DFT results

compound  symmetry  method  formation energy per atom [eV per atom]  expt.
Ge2 Mo2 Nb1  #127  r2SCAN  -0.1  -
Pt1 Te6  #148  r2SCAN+rVV10  -0.1  -
C2 Hf3 Zr2  #156  r2SCAN  -0.6  -
Si10 Ta2 W3  #66  r2SCAN  -0.3  -
Al4 Pt3 Si4  #72  r2SCAN  -0.4  -
sodium trisulfide (Na₂S₃)  #36  r2SCAN+rVV10  -0.8  Na2S3 (phase not stated): formation enthalpy = -103.4 kcal/mol (298 K)
Mo1 S4 W1  #187  HSE06+D3  -0.9  -
calcium-intercalated graphite (CaC₆)  -  r2SCAN  -0.1  -
Ac4 Ge3  #220  r2SCAN  -0.9  -
Ga1 Li1 O6 Ti2  #12  PBEsol  -2.6  -
Mo1 N1 Tc1  #129  PBEsol  -0.3  -
aluminum monoxycarbide (Al₂CO)  #33  r2SCAN  -1.4  -
Y2Cu3Ga5  P4mm  PBEsol  -0.5  -
N26 Sc20 Zr7  #160  PBEsol  -2.0  -
B4 Co3 Ru1  #6  r2SCAN  -0.2  -
S1 Sb2 Sc3  #164  r2SCAN  -1.4  -
Y2W3O12  P-1  r2SCAN  -2.9  Y2W3O12 (Pbcn): formation enthalpy = -4740 kJ/mol, or -2.89 eV/atom
Li3LuAt6  C2/m  r2SCAN+rVV10  -1.2  -
Al1 Be1 Co1 Fe1  #99  r2SCAN  -0.2  -
Ag1 As1 Ba2  #225  r2SCAN+rVV10  -0.9  -
CuGaSi2As4  Pc  HSE06  -0.2  -
Cs2Ni2W3O12  P213  r2SCAN  -2.1  -
Al1 Co6 Ge1  #123  r2SCAN  -0.1  -
CH₂O₂F₂·HF  #4  r2SCAN+rVV10  -1.5  -